First-principles data

gas-phase reaction RuCp2 → RuCp + Cp; a collision-limit estimate on PBE0-D3(BJ) with Lindemann falloff (remark: not checked against measurements); log₁₀ kub (s⁻¹), upper bound at T = 300 °C and p(N2) = 100 Pa: -30.2
gas-phase reaction Al(CH3)ClI → Al(CH3)I + Cl; a collision-limit estimate on PBE0-D3(BJ) with Lindemann falloff (remark: not checked against measurements); log₁₀ kub (s⁻¹), upper bound at T = 300 °C and p(N2) = 100 Pa: -27.1
gas-phase reaction Ni(acac)2 → Ni(acac)(CH3) + CH3C(O)CHCO, acac: acetylacetonate; transition-state theory on ωB97M-V//PBE0-D3(BJ) with Lindemann falloff (remark: this method missed its lab check on main-group rates; the saddle lies below the separated products; unsure, as CCSD(T) disagrees; spin-contaminated; a ground state's spin is unsure; a bond opens before this saddle, over an unknown barrier; the products need a change of spin); log₁₀ kub (s⁻¹), upper bound at T = 300 °C and p(N2) = 100 Pa: -6.0
gas-phase reaction Al(CH3)BrCl → Al(CH3)Br + Cl; a collision-limit estimate on PBE0-D3(BJ) with Lindemann falloff (remark: not checked against measurements); log₁₀ kub (s⁻¹), upper bound at T = 300 °C and p(N2) = 100 Pa: -27.1
the gas-phase reaction Al(CH3CH(CH2)CH3)2(MeCp) → Al(CH3CH(CH2)CH3)(MeCp) + CH3CH(CH2)CH3; a collision-limit estimate on ωB97M-V//PBE0-D3(BJ) with Lindemann falloff (remark: not checked against measurements); log₁₀ kub (s⁻¹), upper bound at T = 300 °C and p(N2) = 100 Pa: -8.4
gas-phase reaction cyclo[C(CH3)CH2CH2CH2CH] → cyclo[C(CH3)CH2CH2CHCH] + H; a collision-limit estimate on r2SCAN-D4//PBE0-D3(BJ) with Lindemann falloff (remark: not checked against measurements); log₁₀ kub (s⁻¹), upper bound at T = 300 °C and p(N2) = 100 Pa: -12.5
gas-phase reaction cyclo[C(C(CH3)2)CHCHC(CH2)CHCH] → cyclo[C(C(CH2)(CH3))CHCHC(CH2)CHCH] + H; a collision-limit estimate on r2SCAN-D4//PBE0-D3(BJ) with Lindemann falloff (remark: not checked against measurements); log₁₀ kub (s⁻¹), upper bound at T = 300 °C and p(N2) = 100 Pa: -7.3
the gas-phase reaction WOBr4 → WBr4 + O; a collision-limit estimate on CCSD(T)//PBE0-D3(BJ) with Lindemann falloff (remark: not checked against measurements); log₁₀ kub (s⁻¹), upper bound at T = 300 °C and p(N2) = 100 Pa: -34.9